1. GaSb/In0.5Al0.5As0.5625Sb0.4375 on GaSb(001): HSE06 + spin-orbit coupling electron barrier from the first layer into the second -0.091 eV, hole barrier from the first layer into the second 0.492 eV, calculated first layer's gap 0.589 eV, calculated second layer's gap 0.990 eV
2. rhombohedral Fe2O3(01-12) on top of tetragonal CaMoO4(001): r2SCAN+rVV10 with HSE06 band edges valence offset (film less substrate) 1.97 eV, conduction offset (film less substrate) 0.59 eV
3. GaAsSb (68.75% Sb)/InAlAs (62.5% In) on InP(110): HSE06 + spin-orbit coupling electron barrier from the first layer into the second -0.281 eV, hole barrier from the first layer into the second 0.749 eV, calculated first layer's gap 0.693 eV, calculated second layer's gap 1.162 eV
4. tetragonal AlGaAs2(100) [zincblende (110)] on top of cubic AlP(110): r2SCAN+rVV10 with HSE06 band edges (remark: not checked against measurements) valence offset (film less substrate) 0.96 eV, conduction offset (film less substrate) 0.44 eV
5. I41/amd YSi2(001) on Fm-3m Pt(100): r2SCAN+rVV10 work of separation 5.93 J/m², shortest distance across 2.35 Å, contact potential -1.32 eV
6. cubic TaN(100)/rhombohedral CdCN2(11-20) stack: r2SCAN+rVV10 shortest distance across 2.12 Å, interface dipole -0.52 eV
7. cubic MgAl2O4(111)/columbite-type MgNb2O6(100) stack: r2SCAN+rVV10 work of separation 3.60 J/m², shortest distance across 1.87 Å, interface dipole 0.33 eV
8. AlN(10−10) (wurtzite structure)/Pt3Sn(111) interface: r2SCAN+rVV10 with HSE06 band edges electron barrier 3.52 eV
9. Zr deposited on H-terminated diamond(001): DFT (r2SCAN) interface energy 1.92 J/m²
10. film of Cu3Au-type NbIr3(111) on trigonal SiO2(10-10): r2SCAN+rVV10 with HSE06 band edges (remark: this method failed a lab check: a barrier's change between two metals on one substrate) electron barrier 3.75 eV, hole barrier 4.12 eV
11. TiO2(001) (brookite structure)/Mo(110) interface: r2SCAN+rVV10 spacing 1.75 Å
12. a-La0.7Ta0.3O1.8 in contact with InP: dielectric-dependent PBE0 (remark: a learned potential made the glass; this method failed its lab check) calculated insulator gap 5.670 eV